First-principles data

With r2SCAN+D3(BJ)-ATM, we obtain for Pt5GaAs (P4/mmm) a density of electronic states g(E) within roughly 0.4 eV on either side of the Fermi level of 0.206 states/eV per atom.

With r2SCAN+SOC, we obtain for LaIr2SnSb (Cmme) a density of electronic states g(E) within roughly 0.4 eV on either side of the Fermi level of 0.568 states/eV per atom.

Calculations on Al₄Cu₃Ni (P4/mmm, tetragonal) with DFT-HSE06 yield a density of electronic states g(E) within roughly 0.4 eV on either side of the Fermi level of 0.126 states/eV per atom and a max. Γ phonon freq. (computed cell) of 351.5 1/cm.

Calculations on a neutral Ca vacancy defect (v_Ca) in CaZn (Cmcm, orthorhombic) (24-atom cell) with DFT-PBEsol yield a density of electronic states g(E) within roughly 0.4 eV on either side of the Fermi level of 0.771 states/eV per atom.

With SOGGA, we obtain for a substitutional In impurity at the Mg site (In_Mg) (next to 2 Ag, 9 Mg and 3 Rh) in AgMg₃Rh (C2/c, monoclinic) (1 in 18) a density of electronic states g(E) within roughly 0.4 eV on either side of the Fermi level of 0.394 states/eV per atom.

With BEEF-vdW, we obtain for InMgNSc₂ (P4/mmm, tetragonal) a density of electronic states g(E) within roughly 0.4 eV on either side of the Fermi level of 0.265 states/eV per atom.

With DFT (LDA), we obtain for the neutral Ir self-interstitial (Irᵢ) in IrMg₂Si₂ (P4/mbm, tetragonal) (40-atom cell) a density of electronic states g(E) within roughly 0.4 eV on either side of the Fermi level of 0.222 states/eV per atom.

Calculations on a substitutional As impurity at the Ge site (As_Ge) in GaGeSb (P3̄m1, trigonal) (1 in 8) with DFT-r2SCAN yield a density of electronic states g(E) within roughly 0.4 eV on either side of the Fermi level of 0.126 states/eV per atom.

Calculations on Al₃Hf₂Ti₂ (Cmmm, orthorhombic) with DFT-PBEsol yield a density of electronic states g(E) within roughly 0.4 eV on either side of the Fermi level of 0.602 states/eV per atom.

With TM, we obtain for BaAu3Tl3 (Pmmn) a density of electronic states g(E) within roughly 0.4 eV on either side of the Fermi level of 0.420 states/eV per atom.

Calculations on a substitutional Ag impurity at the Ir site (Ag_Ir) (site 2 of 2) in Ir₄MnV₃ (Cmmm, orthorhombic) (1 in 16) with r2SCAN+rVV10 (remark: doubtful) yield a density of electronic states g(E) within roughly 0.4 eV on either side of the Fermi level of 0.798 states/eV per atom, a spin polarisation of the electronic states near the Fermi level of -12.18 %, a total spin magnetic moment of the cell of 8.009 μ_B and a maximum local spin moment of 3.451 μ_B.

With DFT (LDA), we obtain for a substitutional Sc impurity at the Ti site (Sc_Ti) in tistarite (titanium(III) oxide) (1 in 16) a density of electronic states g(E) within roughly 0.4 eV on either side of the Fermi level of 0.518 states/eV per atom.

Calculations on Cu₂Sc₃Zn₃ (P6̄2m, hexagonal) with DFT-HSE06 yield a density of electronic states g(E) within roughly 0.4 eV on either side of the Fermi level of 0.607 states/eV per atom.

Calculations on a substitutional As impurity at the Ge site (As_Ge) in ordered Ge₀.₁₂₅Si₀.₈₇₅ (R3̄m, rhombohedral) (under +0.8% of biaxial strain in the (0001) plane ({111} on the underlying cubic axes), 1 in 4) with GFN1-xTB (tight binding) yield a density of electronic states g(E) within roughly 0.4 eV on either side of the Fermi level of 0.698 states/eV per atom.

Calculations on Pt2Cu5Ge (Pbam) with DFT-PBEsol yield a density of electronic states g(E) within roughly 0.4 eV on either side of the Fermi level of 0.329 states/eV per atom.

Calculations on a neutral Al antisite on the W site (Al_W) (next to 12 Al) in Al₅TiW₂ (P4/mmm, tetragonal) (32-atom cell) with DFT-HSE06 yield a density of electronic states g(E) within roughly 0.4 eV on either side of the Fermi level of 0.355 states/eV per atom.

Calculations on a substitutional Sb impurity at the Ge site (Sb_Ge) (9-fold site) in Co₂FeGe₂ (Pmma, orthorhombic) (25% Sb) with DFT-HSE06 yield a density of electronic states g(E) within roughly 0.4 eV on either side of the Fermi level of 0.236 states/eV per atom, a spin polarisation of the electronic states near the Fermi level of 28.69 %, a total spin magnetic moment of the cell of 12.77 μ_B and a maximum local spin moment of 3.248 μ_B.

Calculations on neutral interstitial N (Nᵢ) in Ir₃Mg₂Zn₃ (Amm2, orthorhombic) (24-atom cell) with BLYP yield a density of electronic states g(E) within roughly 0.4 eV on either side of the Fermi level of 0.493 states/eV per atom.

With DFT-PBEsol, we obtain for a substitutional vanadium impurity at the Ga site in D03 Fe₃Ga (Fm3̄m, cubic) (1 in 8) (remark: doubtful) a density of electronic states g(E) within roughly 0.4 eV on either side of the Fermi level of 0.952 states/eV per atom, a spin polarisation of the electronic states near the Fermi level of -20.75 %, a total spin magnetic moment of the cell of 45.22 μ_B and a maximum local spin moment of 2.515 μ_B.

With DFT-HSE06, we obtain for Al₅V₄ (I4/mmm, tetragonal) a density of electronic states g(E) within roughly 0.4 eV on either side of the Fermi level of 0.450 states/eV per atom, an elastic constant C11 of 266.7 GPa, an elastic constant C12 of 55.99 GPa, an elastic constant C13 of 118.5 GPa, an elastic constant C33 of 216.4 GPa and an elastic constant C44 of -61.46 GPa.

With DFT-PBEsol, we obtain for a neutral Ni antisite on the Pt site (Ni_Pt) in Al₄NiPtRh₂ (R3̄m, rhombohedral) (32-atom cell) a density of electronic states g(E) within roughly 0.4 eV on either side of the Fermi level of 0.509 states/eV per atom.

With DFT-PBEsol, we obtain for a neutral Ta antisite on the Nb site (Ta_Nb) (site 1 of 5) in AsNb₇P₇Ta (P2, monoclinic) (32-atom cell) a density of electronic states g(E) within roughly 0.4 eV on either side of the Fermi level of 0.243 states/eV per atom.

With r2SCAN+SOC, we obtain for AgAu₄Ba₂Si₃ (C222, orthorhombic) a density of electronic states g(E) within roughly 0.4 eV on either side of the Fermi level of 0.372 states/eV per atom.

With DFT-r2SCAN, we obtain for a substitutional N impurity at the C site (N_C) (site 2 of 2) in C₃GaTi₄ (P6₃/mmc, hexagonal) (5.56% N) a density of electronic states g(E) within roughly 0.4 eV on either side of the Fermi level of 0.255 states/eV per atom.